Computed values

[r²SCAN] HfCu8Au3 in R3m: ρλ along the worst axis = 25.5 ×10⁻¹⁶ Ω m²
[r²SCAN] Al4 Co3 Zn1 in P4/mmm, tetragonal: ρλ along the worst axis = 70.9 ×10⁻¹⁶ Ω m²
[r²SCAN] La2Ni4Cu5 in Fmmm: ρλ along the worst axis = 25.3 ×10⁻¹⁶ Ω m²
[r²SCAN] Hf8 Pd3 Zn1 in P4/mmm, tetragonal: ρλ along the worst axis = 23.5 ×10⁻¹⁶ Ω m²
[r2SCAN+rVV10] Br3 F2 Tl4 in C2/m, monoclinic: ρλ along the worst axis = 282 ×10⁻¹⁶ Ω m²
[r²SCAN] Ag3 Ca1 Ge2 in Immm, orthorhombic: ρλ along the worst axis = 24.5 ×10⁻¹⁶ Ω m²
[r²SCAN] Mn1 Rh1 Ta1 Ti1 in P4mm, tetragonal: ρλ along the worst axis = 11.7 ×10⁻¹⁶ Ω m²
[r2SCAN+rVV10] Cr1 Pd1 Te6 in P-1, triclinic: ρλ along the worst axis = 55.5 ×10⁻¹⁶ Ω m²
[r²SCAN] La1 S4 Y2 in Cmcm, orthorhombic: ρλ along the worst axis = 139 ×10⁻¹⁶ Ω m²
[r²SCAN] Rh4SiB in C2/c: ρλ along the worst axis = 14.3 ×10⁻¹⁶ Ω m²
[r²SCAN] In3 Pd1 in Pnma, orthorhombic: ρλ along the worst axis = 19.1 ×10⁻¹⁶ Ω m²
[r2SCAN+rVV10] In1 Se1 Te2 Y4 in P2/m, monoclinic: ρλ along the worst axis = 29.4 ×10⁻¹⁶ Ω m²
[r²SCAN] YAuZn4 in Cmcm: ρλ along the worst axis = 16.9 ×10⁻¹⁶ Ω m²
[r²SCAN] Co1 Cu1 Zr2 in P4/mmm, tetragonal: ρλ along the worst axis = 11.9 ×10⁻¹⁶ Ω m², spin polarization of the current = 38 %
[r²SCAN] Ga1 Ni2 Tm6 in Immm, orthorhombic: ρλ along the worst axis = 37.5 ×10⁻¹⁶ Ω m²
[r²SCAN] HoIr3B2 in P6/mmm: ρλ along the worst axis = 25.6 ×10⁻¹⁶ Ω m²
[r²SCAN] In1 Mg8 Pd2 in C2/m, monoclinic: ρλ along the worst axis = 23.2 ×10⁻¹⁶ Ω m²
[r²SCAN] EuNbO3 in Imma: ρλ along the worst axis = 15.0 ×10⁻¹⁶ Ω m², spin polarization of the current = -21 %
[r²SCAN] Ga2 Ir2 Sc1 in P4/mbm, tetragonal: ρλ along the worst axis = 14.3 ×10⁻¹⁶ Ω m², spin polarization of the current = 2 %
[r²SCAN] C2 Cr3 Ga1 in P63/mmc, hexagonal: ρλ along the worst axis = 30.4 ×10⁻¹⁶ Ω m², spin polarization of the current = 41 %
[r²SCAN] Ag1 Sr2 Zn7 in P-4m2, tetragonal: ρλ along the worst axis = 20.8 ×10⁻¹⁶ Ω m²
[r2SCAN+rVV10] In1 Ra1 Sb1 in Pnma, orthorhombic: ρλ along the worst axis = 742 ×10⁻¹⁶ Ω m²
[r²SCAN] As4 Pd6 Y1 in P-6m2, hexagonal: ρλ along the worst axis = 33.1 ×10⁻¹⁶ Ω m²
[r²SCAN] Ca2 Pd2 Zn15 in R-3m, rhombohedral: ρλ along the worst axis = 22.0 ×10⁻¹⁶ Ω m²
[r²SCAN] TiNbGaN in P-6m2: ρλ along the worst axis = 26.9 ×10⁻¹⁶ Ω m²
[r²SCAN] Au2 Pd1 in I4/mmm, tetragonal: ρλ along the worst axis = 11.1 ×10⁻¹⁶ Ω m²
[r²SCAN] Ba1 Mg4 Pd1 in Pmma, orthorhombic: ρλ along the worst axis = 27.9 ×10⁻¹⁶ Ω m²
[r²SCAN] Bi1 Hf1 Ti2 in P4/mmm, tetragonal: ρλ along the worst axis = 22.3 ×10⁻¹⁶ Ω m²
[r²SCAN] Ag1 Cu8 in I4/mmm, tetragonal: ρλ along the worst axis = 8.20 ×10⁻¹⁶ Ω m²
[r²SCAN] As2 La1 Rh3 in C2/m, monoclinic: ρλ along the worst axis = 81.3 ×10⁻¹⁶ Ω m²
[r²SCAN] La3Zn2In3 in Cmcm: ρλ along the worst axis = 63.2 ×10⁻¹⁶ Ω m²
[r²SCAN] Ga3 Pd2 Zr2 in C2/m, monoclinic: ρλ along the worst axis = 28.0 ×10⁻¹⁶ Ω m²